DFT results

At the PBEsol level, NiPd2Zn (P4/mmm) (on the lattice of NiCu2Zn) shows a mean nearest-neighbour distance of 2.502 Å and an average of the 12 shortest interatomic distances from the Pd site of 2.526 Å.

According to PBEsol, silver antimony diselenide (AgSbSe₂) (R-3m, #166) (on the lattice of AgAsSe2) has a mean nearest-neighbour distance of 2.712 Å and an average of the 6 shortest interatomic distances from the Sb site of 2.797 Å.

According to PBE+D3(BJ), nickel(IV) oxide (NiO₂) (R-3m, #166) (+2.4% biaxial strain in the (0001) plane, other dimensions held) has a mean nearest-neighbour distance of 1.900 Å, a smallest first-neighbour distance of oxygen of 1.900 Å and a largest O–ligand distance in the first coordination shell of 1.900 Å.

According to PBE+D3(BJ), WSeTe (P63mc) (+2% uniaxial strain along [11-20], other dimensions held) has a mean nearest-neighbour distance of 2.602 Å, a smallest first-neighbour distance of selenium of 2.545 Å and a largest Se–ligand distance in the first coordination shell of 2.557 Å.

According to PBE, PdCoFeMn (Amm2, #38) (+3% biaxial strain in the (001) plane, other dimensions held) has a mean nearest-neighbour distance of 2.559 Å, a smallest first-neighbour distance of manganese of 2.581 Å and a largest Mn–ligand distance in the first coordination shell of 3.238 Å.

At the PBE+D3(BJ) level, ReW₃S₈ (Pmm2, #25) (+2.4% uniaxial strain along [001], other dimensions held) shows a mean nearest-neighbour distance of 2.402 Å, a smallest first-neighbour distance of sulfur of 2.380 Å and a largest S–ligand distance in the first coordination shell of 2.460 Å.

At the LDA level, a sheet of Cd2SnGeS4 shows a mean nearest-neighbour distance of 2.603 Å, a vertical distance between the top and bottom atoms of 8.154 Å, a lattice constant a of 3.782 Å, a length of lattice vector b of 3.882 Å and an average of the 5 shortest interatomic distances from the Cd site of 2.697 Å.

At the PBE level, ordered Si₀.₅Sn₀.₅ (P3m1, #156) (+3% biaxial strain in the (0001) plane, other dimensions held) shows a mean nearest-neighbour distance of 2.634 Å, a smallest first-neighbour distance of silicon of 2.610 Å and a largest Si–ligand distance in the first coordination shell of 2.679 Å.

According to r²SCAN, Cu₂YLaSb₄ (P4mm, #99) (+2.4% uniaxial strain along [100], other dimensions held) has a mean nearest-neighbour distance of 2.916 Å, a smallest first-neighbour distance of yttrium of 3.235 Å and a largest Y–ligand distance in the first coordination shell of 3.344 Å.

According to LDA, SnZn₂Se₂Te (I4/mmm, #139) (on the lattice of Cd2SnSe2Te) has a mean nearest-neighbour distance of 2.668 Å and an average of the 6 shortest interatomic distances from the Zn site of 2.893 Å.

At the LDA level, SnCu₂Ag (Pm, #6) (+1.6% uniaxial strain along [010], other dimensions held) shows a mean nearest-neighbour distance of 2.640 Å, a smallest first-neighbour distance of copper of 2.565 Å and a largest Cu–ligand distance in the first coordination shell of 3.119 Å.

According to PBEsol, a 2D sheet of HfSnS₄ has a mean nearest-neighbour distance of 2.537 Å, a vertical distance between the top and bottom atoms of 2.922 Å, a lattice constant a of 3.609 Å, a length of lattice vector b of 6.336 Å and an average of the 6 shortest interatomic distances from the Hf site of 2.543 Å.

At the PBEsol level, BiGaH6 (Fm-3m) (on the lattice of BiAlH6) shows a mean nearest-neighbour distance of 1.796 Å and an average of the 6 shortest interatomic distances from the Ga site of 1.754 Å.

According to PBE, Al₂FeLaO₆ (R32, #155) (on the lattice of LaLuAl2O6) has a mean nearest-neighbour distance of 1.983 Å and an average of the 3 shortest interatomic distances from the Fe site of 2.036 Å.

At the PBEsol level, hcp titanium (+1.8% shear strain between [0001] and [1-100]) shows a mean nearest-neighbour distance of 2.817 Å, a smallest first-neighbour distance of titanium of 2.817 Å and a largest Ti–ligand distance in the first coordination shell of 2.901 Å.

According to PBE+D3(BJ), AuAlSe2 (Pmn21) (+2.4% uniaxial strain along [100], other dimensions held) has a mean nearest-neighbour distance of 2.463 Å, a smallest first-neighbour distance of selenium of 2.389 Å and a largest Se–ligand distance in the first coordination shell of 2.612 Å.

At the PBE level, Ga₂InLuO₆ (Cm, #8) (on the lattice of ScInGa2O6) shows a mean nearest-neighbour distance of 1.951 Å and an average of the 6 shortest interatomic distances from the Lu site of 2.178 Å.

At the PBE level, Cu₄AgRh (Cm, #8) (on the lattice of NiAgCu4) shows a mean nearest-neighbour distance of 2.541 Å and an average of the 12 shortest interatomic distances from the Rh site of 2.640 Å.

According to PBEsol, manganese monotelluride (MnTe) (Cmcm, #63) (+2.4% uniaxial strain along [010], other dimensions held) has a mean nearest-neighbour distance of 2.743 Å, a smallest first-neighbour distance of tellurium of 2.743 Å and a largest Te–ligand distance in the first coordination shell of 2.876 Å.

At the rev-vdW-DF2 level, Ga₃B₃N₄As₂ (P3m1, #156) (on the lattice of Ga3B3N4P2) shows a mean nearest-neighbour distance of 1.915 Å and a mean radius of the first coordination shell around the arsenic site of 2.723 Å.

According to PBEsol, TiTaSiGe (Pm, #6) (on the lattice of ZrTiSiGe) has a mean nearest-neighbour distance of 2.581 Å and an average of the 7 shortest interatomic distances from the Ta site of 2.733 Å.

According to PBEsol, CuRu3 (R-3m) (on the lattice of CuAl3) has a mean nearest-neighbour distance of 2.689 Å and an average of the 12 shortest interatomic distances from the Ru site of 2.751 Å.

At the PBEsol level, SnSi₂O₆ (C222, #21) (+4.5% biaxial strain in the (001) plane, other dimensions held) shows a mean nearest-neighbour distance of 1.688 Å, a smallest first-neighbour distance of oxygen of 1.652 Å and a largest O–ligand distance in the first coordination shell of 1.663 Å.

At the PBEsol level, rhombohedral perovskite mercury titanate (R-3c, #167) (+2% uniaxial strain along [1-100], other dimensions held) shows a mean nearest-neighbour distance of 2.035 Å, a smallest first-neighbour distance of oxygen of 1.977 Å and a largest O–ligand distance in the first coordination shell of 2.000 Å.